Q: What does r²SCAN give for an O atom (bonded to 1 In and 2 Ga; 3.28 Å from the defect) at interstitial H (charge -1; as a hydroxyl; nearest metals In at 2.6 Å, In at 2.6 Å, In at 2.7 Å, Ga at 2.8 Å and Ga at 2.9 Å) in a-In-Ga-O (cation ratio In:Ga = 3:1) (remark: such values missed their lab check; a learned potential made the glass; it may ionize in a larger cell; metals trap two of the electrons, and in HSE06 such forms are almost never as stable as charge +1)?
A: The ¹⁷O QCC (C_Q) is 5.71 MHz and the electric-field-gradient (EFG) asymmetry η is 0.45.

Q: What does rev-vdW-DF2 give for F2 adsorbed on the clean W(110) surface (coverage 0.88 per nm², reacted: split into 2 × F (on W), 1 F-F bond opened)?
A: The shortest bond from adsorbate F to surface W is 2.13 Å.

Q: What does r2SCAN with a full core hole give for an O atom (neighbours Ga at 1.81 Å (which has 5 O), Zn at 2.01 Å (4 O), In at 2.09 Å (6 O), In at 2.48 Å (6 O)) in amorphous multicomponent oxide with In, Ga and Zn cations in a mole ratio of 3:1:2 (defect-free, quenched sample 2, 1 eV broadening, energy scale calibrated to ZnO's measured peak) (remark: such values missed their lab check; a learned potential made the glass)?
A: The rising-edge energy at 0.25 Mb in the O K-edge absorption spectrum is 532.29 eV, the O K-edge XAS centroid (528–548 eV) is 538.92 eV, the O K-edge NEXAFS peak position (1st of 5) is 534.6 eV, the energy of the 2nd of 5 maxima in the oxygen K-edge X-ray absorption spectrum is 535.9 eV, the O K-edge absorption peak energy (3rd of 5 peaks) is 539.5 eV and the position of the 4th of 5 absorption peaks at the O K edge is 541.8 eV.

Q: What does PBEsol ΔSCF on r2SCAN+rVV10 geometries give for a C atom (in C2H6N; bonded to 3 H and N; one of 4 alike) of the adsorbed product of the step Hf(NMe2)3* → Hf(NMe2)2* + NMe2* (earlier: Hf(NMe2)4 dissociates at its bond to NMe2) on bare wurtzite ZnO(10-10) surface (coverage 0.75 per nm²) (remark: its lab check passed, but had no case like this; the product may have lower forms)?
A: The C 1s XPS binding energy referred to the vacuum level of the surface before adsorption and calibrated to a single measured peak is 290.55 eV.

Q: What does LAK on r2SCAN geometries give for a Zn atom (bonded to 3 O; to 4 O without the defect; 3.12 Å from the defect) at an O vacancy holding one H (charge +1; as H on metal; the missing O was bonded to 1 In and 3 Zn; nearest metals Zn at 1.9 Å, In at 1.9 Å, Zn at 2.0 Å, Zn at 3.1 Å and Zn at 3.2 Å) in reduced-density amorphous InGaZnO4 (ρ = 4.75 g cm⁻³) (remark: such values missed their lab check; a learned potential made the glass)?
A: The nuclear quadrupole coupling constant C_Q of ⁶⁷Zn is 47.3 MHz.

Q: What does r²SCAN give for a Zn atom (bonded to 3 O; to 4 O without the defect; 3.48 Å from the defect) at an O vacancy holding two H (charge 0; as two H on metals; the missing O was bonded to 3 In and 1 Zn; nearest metals In at 2.1 Å, Zn at 2.3 Å, In at 2.5 Å, In at 2.6 Å and Zn at 3.4 Å) in amorphous In-Ga-Zn oxide (In:Ga:Zn = 1:1:2) (remark: not checked against measurements; a learned potential made the glass; includes a lasting rearrangement of the glass; with the core hole its sign may differ)?
A: The initial-state chemical shift of the Zn 1s binding energy from its mean in the defect-free film is 0.88 eV and the initial-state ΔBE(Zn 1s) vs. the same atom without the defect is 0.85 eV.

Task: estimate the transition-state theory on r2SCAN+rVV10 result for tetrakis(dimethylamido)hafnium adsorbed on a full inhibitor layer of aniline (bound by aniline + OH* → C6H6N* + H2O; 2.3 per nm²), less one molecule per cell, on hydroxylated m-ZrO2(-111) slab carrying 4.5 bridging OH per nm² (1.33 nm² cell) (remark: not checked against measurements; with estimated vibrations).
Answer: kB T² d ln k_des/dT for molecular desorption at 250 °C 1.04 eV, base-10 logarithm of the Arrhenius A factor for non-dissociative desorption in s⁻¹ at 250 °C 19.1, log10 of the rate constant for non-dissociative desorption in s⁻¹ at 150 °C 6.6, log10 of the rate constant for non-dissociative desorption in s⁻¹ at 250 °C 9.0 and log10 of the rate constant for non-dissociative desorption in s⁻¹ at 350 °C 10.6

Task: estimate the LDA on rescaled PBEsol geometries result for the open step along [11-2] on the (111) surface of Al (Fm-3m) (unreconstructed, one layer high, from the vicinal (243) surface with terraces 8.5 Å wide) (remark: such dipoles came out smaller than the few measured ones).
Answer: step-edge dipole p_step per unit cell along the step (positive if the work function drops) -0.091 D

Q: What does RPBE on r2SCAN+rVV10 geometries give for a shorted BaTiO3-based FeCAP (P4mm phase, (001) orientation) with Rh(001) electrodes (16 cation planes thick, ending in TiO2 below and BaO above, fcc Rh strained to fit the film, abrupt single-domain model, polarized toward the top interface, reached by spontaneous reversal from the opposite polarity) (remark: not checked against measurements)?
A: The out-of-plane electric field Ez inside the film (negative if antiparallel to P) is 0.9 MV/cm.

Q: What does r²SCAN give for an O atom (bonded to 3 In; 3.90 Å from the defect) at interstitial H (charge -1; as H on metal; nearest metals In at 1.7 Å, In at 2.0 Å, In at 3.0 Å, In at 3.1 Å and In at 3.1 Å) in amorphous form of In2O3 (remark: such values missed their lab check; a learned potential made the glass; usually not the lowest form at this charge; includes a lasting rearrangement of the glass)?
A: The ¹⁷O QCC (C_Q) is 4.99 MHz and the electric-field-gradient (EFG) asymmetry η is 0.35.

Task: estimate the ωB97M-V with measured sublimation enthalpies and rev-vdW-DF2's formation energy of the solid result for the reaction Pt(CH2CHCH2)2(g) + 2 SiH3Cl(g) → PtSi(s) + 2 CH3CHCH2(g) + SiCl2(g) + 2 H2(g) (remark: this method missed its lab check).
Answer: enthalpy change of the reaction at 298 K -2.40 eV

Q: What does r2SCAN+rVV10 give for the etch step (*O)2SiF2 + H2O(g) → (*O)SiF2(OH) + *OH (H2O breaking the Si-O back bond; once the site has reacted with 1 HF) on a-SiO2 slab carrying 1.4 free OH per nm² of surface (at the Si that starts bonded to F at 1.58, F at 1.58, O at 1.59 and O at 1.60 Å, whose 1.60 Å bond breaks, 1.45 nm² cell) (remark: this method missed its lab check on barriers; one patch of a glass that a learned potential made; one site of one small amorphous model; the surface is metastable, as it has a lower form)?
A: The activation energy from the adsorbed state is 1.07 eV, the barrier height relative to the separated reactants is 0.62 eV, the reverse activation barrier is 0.73 eV and the Ea,overall (largest value of later-state energy minus earlier-state energy) is 1.07 eV.

Q: What does HSE06 on r2SCAN+rVV10 geometries give for Ge-substituted Pbca Hf0.5Zr0.5O2 (antipolar orthorhombic), Ge/(all cations) = 25% (stress-free, one quasi-random Hf12Zr12Ge8O64 cell) (remark: not checked against measurements; the monoclinic phase is strongly distorted)?
A: The ΔE vs. monoclinic (P2_1/c) is 150.0 meV per formula unit.

Task: estimate the HSE result for CH3 on N's site in free-standing monolayer h-BN (remark: the carrier is lower when delocalised; the same atoms are lower as another defect; one charge is never the lowest in HSE06 (negative U); such values missed their lab check).
Answer: charge-state transition level (+1/0) referenced to the VBM -0.84 eV, absolute (+1/0) transition level (vacuum level = 0) -7.40 eV, charge-state transition level (0/−1) referenced to the VBM 6.55 eV and absolute (0/-1) transition level (vacuum level = 0) -0.02 eV

Q: What does scalar-relativistic ωB97M-V give for an isolated pair of neutral Cl and Pb atoms (lowest electronic state found, head-on collision, by centre-of-mass energy) (remark: not checked against measurements; lacks spin-orbit coupling, which matters here)?
A: The turning-point distance for a collision energy of 1 eV is 1.864 Å, the turning-point distance for a collision energy of 3 eV is 1.793 Å, the turning-point distance for a collision energy of 10 eV is 1.636 Å, the turning-point distance for a collision energy of 30 eV is 1.417 Å and the turning-point distance for a collision energy of 100 eV is 1.125 Å.

Q: What does RPBE give for O at the coincidence interface of Ru(0001) with Si-terminated 3C-SiC(111) (one solute atom per 0.76 nm², matched at 4:3 surface cells, rotated by 30°, SiC strained by 1.4% and 1.4%) (remark: the same calculation in r2SCAN missed its lab check; an idealized interface, with no sites tried inside the SiC)?
A: The change in Griffith work of interfacial separation per solute atom (Rice-Wang, negative if embrittling), solute on the ruthenium fracture surface is -1.65 eV.

Q: What does harmonic transition-state theory on optB88-vdW//rev-vdW-DF2 give for the reaction Ir(C2H4)2* → Ir(C2H4)* + C2H4* on Al/Ir-terminated IrAl(110) (remark: the same calculation in rev-vdW-DF2 missed its lab check on barriers)?
A: The lg(k_fwd/s⁻¹) at 200 °C is 5.6, the lg(k_fwd/s⁻¹) at 300 °C is 7.0, the lg(k_fwd/s⁻¹) at 400 °C is 7.9 and the log10 kb (s⁻¹ per site, unit coverages) at 300 °C is 6.0.

Task: estimate the r2SCAN with semicore states result for a Zn atom (bonded to 5 O at 2.00 to 2.33 Å) in a-In-Zn-O (cation ratio In:Zn = 1:2) (defect-free, quenched sample 1) (remark: such values missed their lab check; a learned potential made the glass).
Answer: nuclear quadrupole coupling constant C_Q of ⁶⁷Zn 22.8 MHz

Task: estimate the r2SCAN ΔSCF on r2SCAN+rVV10 geometries result for a Si atom (in C3H9Si; bonded to 3 C, and to 3 Ru of the surface) of reacted SiHMe3 (split into C3H9Si (on Ru) and H (on Ru)) on bare Ru(0001) (coverage 0.99 per nm²) (remark: not checked against measurements; other products may be lower).
Answer: core-level Si 2p3/2 binding-energy shift (relative to Si bonded to H and 3 C in gaseous SiHMe3, after adding the adsorbate-free surface's work function) -1.29 eV, initial-state part of the Si 2p3/2 shift (relative to Si bonded to H and 3 C in gaseous SiHMe3, after adding the adsorbate-free surface's work function) 1.61 eV and final-state (screening) part of the Si 2p3/2 shift (relative to Si bonded to H and 3 C in gaseous SiHMe3, after adding the adsorbate-free surface's work function) -2.90 eV

Q: What does r2SCAN+rVV10 give for one HF molecule in amorphous organosilica (SiCOH) with a quarter of its siloxane linkages replaced by Si-CH2-Si (represented by Si32C16O48H32) (at one cell's bottleneck, in a ring of 9 Si, 3 C and 6 O atoms, centred 1.52 Å from the nearest atom of the undisturbed glass, closest contact F to H 2.17 Å) (remark: not checked against measurements; the glass is a bond-switching model)?
A: The permeation barrier (highest point on the lowest-barrier path through the glass, relative to the free gas) is -0.16 eV, the activation energy for diffusion, from the most stable site to the top of the easiest path through the glass is 0.44 eV and the permeation-barrier zero-point correction ΔE_ZPE is 0.04 eV.

Task: estimate the r2SCAN+rVV10 result for lone scandium atom on a free-standing one-layer 1H-WS2 membrane with one missing S atom in the top face (where it lands from above) (remark: this method missed its lab check).
Answer: height above the mid-plane of the sheet 2.13 Å

Task: estimate the rev-vdW-DF2 result for CH3N(a) → CH3(a) + N(a) on the Si-terminated (112) face of the tetragonal polymorph of WSi2 (remark: not checked against measurements).
Answer: reaction energy relative to isolated adsorbed species, without coadsorbate interactions -0.79 eV

Q: What does LAK on r2SCAN geometries give for SiGe (F-43m) with In on 0.926% of the Si sites (2.2×10²⁰ cm⁻³) (ordered alloy, periodic array of neutral dopants, at the undoped r2SCAN lattice, no spin-orbit coupling) (remark: the same calculation in HSE06 missed its lab check)?
A: The optical m* (undoped host, RBA, same hole density p) is 0.304 m₀ and the unscreened free-carrier plasma energy from rigid emptying of the undoped host's valence bands to the same hole concentration is 0.991 eV.

Q: What does ωB97M-V//r2SCAN+rVV10 give for the etch step *HfF + HF(g) → *HfF-F + H (on 1 O) (HF splitting its H-F bond; once the site has reacted with 1 HF) on bare monoclinic HfO2(001) (1.06 nm² cell) (remark: not checked against measurements; the surface is metastable, as it has a lower form)?
A: The adsorption energy before reaction (negative if bound) is -0.33 eV and the product energy with respect to the separated reactants is -2.64 eV.

Q: What does rev-vdW-DF2//r2SCAN+rVV10 give for the reaction H2O(g) → O(surface) + H2(g) on clean Cu(100) surface after uptake of 7.9 O atoms/nm² (1.01 nm² cell) (remark: r2SCAN+rVV10 missed its lab check)?
A: The average reaction energy from zero to this coverage is 0.61 eV.

Task: estimate the B2GP-PLYP-D3(BJ)//ωB97X-D3(BJ) result for the gas-phase ion-pair formation e⁻ + BMe2Et → BMeEt⁺ + CH3⁻ + e⁻ (remark: not checked against measurements).
Answer: thermodynamic threshold energy at 0 K 10.26 eV

Q: What does r2SCAN on r2SCAN+rVV10 geometries give for the adsorbed product of the step N-SiH2Cl* + H → N-SiHCl* + H2 (earlier: SiH2Cl2 binds at N-H and loses Cl as HCl) on β-Si3N4(0001) with 6.0 NH2 and 6.0 NH per nm² (coverage 0.67 per nm²) (remark: the product may have lower forms)?
A: The adsorbate-induced vacuum level shift relative to the adsorbate-free surface is 0.56 eV.

Q: What does CCSD(T)//ωB97X-D3(BJ) give for the ionizing electron collision that splits a free CdCl molecule to give Cl + Cd⁺ + 2e (remark: not checked against measurements)?
A: The thermodynamic threshold energy at 0 K is 10.76 eV.

Q: What does r2SCAN+rVV10 on rescaled rev-vdW-DF2 geometries give for Al/Rh-terminated RhAl(110) with one Rh atom 4.3 Å below the surface replaced by N (N relaxes off the site) (remark: the same calculation in rev-vdW-DF2 missed its lab check on pure metals)?
A: The E_form(N_Rh) with respect to NH3(g) − 3/2 H2(g) and solid Rh is 4.42 eV.

Task: estimate the ωB97M-V//ωB97X-D3(BJ) result for the gas-phase dissociative ionization e⁻ + SF3Cl → SF2Cl + F⁺ + 2 e⁻ (remark: not checked against measurements).
Answer: thermodynamic threshold energy at 0 K 21.23 eV

Q: What does r2SCAN-D4//ωB97X-D3(BJ) give for the gas-phase dissociative electron attachment e⁻ + MoOCl(OiPr) → MoCl(OiPr) + O⁻ (remark: not checked against measurements)?
A: The thermodynamic threshold energy at 0 K is 5.36 eV.

Task: estimate the HISS result for a vacant N site near the interface of Si3N4 on both polar faces of Al0.25Ga0.75N (3.7 Å into the amorphous Si3N4 from interface 2, the N face, (000-1), of Al0.25Ga0.75N against Si3N4, at a site bonded to 3 Si) (remark: one site in one model; includes a wider rearrangement of the stack; the carrier is trapped on other atoms nearby; not converged with the cell's size; the same calculation in HSE06 missed its lab check).
Answer: effective correlation energy U (negative for negative-U behavior), charge state +1 0.65 eV and effective correlation energy U (negative for negative-U behavior), charge state 0 0.99 eV